DFT results

crystal, space group, theory, calculated band-gap energy [eV]
Ba3Pd6Tl5, Immm, r²SCAN, 0.00
La2MgIn8, P4/mmm, r²SCAN, 0.00